Calculated properties

V3Cu2 (I4/mmm), at 3 GPa
functional: DFT-PBEsol
remark: without LO-TO splitting
maximum zone-center phonon frequency (no LO-TO splitting): 325 cm^-1